Calculated properties

formula & system & functional & remark & shift of the mean ΔBE (O 1s − In 3d) from its value in crystalline In2O3 [eV] & shift in mean XPS binding energy difference (O 1s − Ga 2p), referenced to crystalline β-phase Ga2O3 [eV] & shift of the mean ΔBE (O 1s − Zn 2p) from its value in crystalline ZnO [eV] \\
\hline
amorphous mixed oxide of indium, gallium and zinc in the atomic proportions 2:1:1 & defect-free quenched configuration #4 & r2SCAN ΔSCF & such values missed their lab check; a learned potential made the glass & 0.02 & -0.44 & -0.45 \\
amorphous mixed oxide of indium, gallium and zinc in the atomic proportions 1:1:2 & defect-free quenched configuration #6 & r2SCAN ΔSCF & such values missed their lab check; a learned potential made the glass & 0.10 & -0.34 & -0.39 \\
amorphous In-Ga-Zn oxide (In:Ga:Zn = 5:1:3) & defect-free, quenched sample 2 & r2SCAN ΔSCF & such values missed their lab check; a learned potential made the glass & 0.01 & -0.42 & -0.59 \\
amorphous InGaZnO4 (cooled at 3 K/ps) & defect-free, quenched sample 1 & HSE06 ΔSCF on r2SCAN geometries & such values missed their lab check; a learned potential made the glass & 0.09 & -0.28 & -0.33 \\
amorphous mixed oxide of indium, gallium and zinc in the atomic proportions 1:3:6 & defect-free quenched configuration #4 & r2SCAN ΔSCF & such values missed their lab check; a learned potential made the glass & 0.39 & -0.17 & -0.25 \\
amorphous In-Ga-Zn oxide (In:Ga:Zn = 2:1:3) & defect-free, quenched sample 1 & LAK ΔSCF on r2SCAN geometries & such values missed their lab check; a learned potential made the glass & 0.01 & -0.42 & -0.40 \\
amorphous mixed oxide of indium, gallium and zinc in the atomic proportions 5:1:6 & defect-free quenched configuration #1 & HSE06 ΔSCF on r2SCAN geometries & such values missed their lab check; a learned potential made the glass & -0.05 & -0.54 & -0.44 \\
amorphous mixed oxide of indium, gallium and zinc in the atomic proportions 1:4:1 & defect-free quenched configuration #2 & r2SCAN ΔSCF & such values missed their lab check; a learned potential made the glass & 0.28 & -0.16 & -0.11 \\